First-principles data

* alpha-quartz SiO2 [P3221], B on Si's site next to Sn on Si's site, charge 0, spin 1/2, about C1 symmetry, nucleus: Si with 4 O at 1.61 to 1.63 Å, 3.86 Å from the atom with the most spin: PBEsol on HSE06 geometries (remark: the isotropic part lacks core polarization) isotropic ²⁹Si hyperfine coupling a 1.02 MHz, axial ²⁹Si hyperfine coupling b (A∥ = a + 2b) -0.18 MHz
* chlorinated monoclinic HfO2(-111), with 9.2 Cl per nm², ligand transfer Cl* + Hacac → acac* + HCl, which hands acac to a top Hf atom (originally bonded to 4 O and 3 Cl), 1.31 nm² cell: ωB97M-V//r2SCAN+rVV10 (remark: r2SCAN+rVV10 missed its lab check on barriers; a higher saddle may lie on the way; a lower path may exist; includes the strain of a crowded layer) activation barrier (from the adsorbed state) 1.46 eV, transition-state energy (relative to the separated reactants) 0.83 eV, overall barrier (largest rise from any state to a later one, desorption included) 1.46 eV
* c-BAs, Na interstitial defect (Na_i), defect charge +1, carrier-phonon scattering not included: PBEsol (partly with r2SCAN force constants) + T-matrix and Boltzmann transport (remark: the same calculation in r2SCAN missed its lab check on dopants that give free carriers) lattice thermal conductivity at 300 K (1e17 defects/cm³) 1230 W/(m K), lattice thermal conductivity at 300 K (1e18 defects/cm³) 1050 W/(m K), lattice thermal conductivity at 300 K (1e19 defects/cm³) 511 W/(m K), lattice thermal conductivity at 300 K (1e20 defects/cm³) 171 W/(m K), lattice thermal conductivity at 300 K (1e21 defects/cm³) 71.5 W/(m K)
* amorphous In-Zn oxide (In:Zn = 1:1), Zn atom (bonded to 4 O; 3.73 Å from the defect) at an O vacancy holding one H (charge +1; as H on metal; the missing O was bonded to 2 In and 1 Zn; nearest metals Zn at 1.9 Å, In at 1.9 Å, In at 2.1 Å, Zn at 3.4 Å and Zn at 3.5 Å): r²SCAN (remark: not checked against measurements; a learned potential made the glass; without the cell's charged background, about 0.2 eV higher per unit of positive charge; with the core hole its sign may differ) initial-state Zn 1s binding-energy shift (relative to its element's mean in the defect-free film) 0.17 eV, initial-state Zn 1s binding-energy shift (relative to the same atom without the defect) 0.08 eV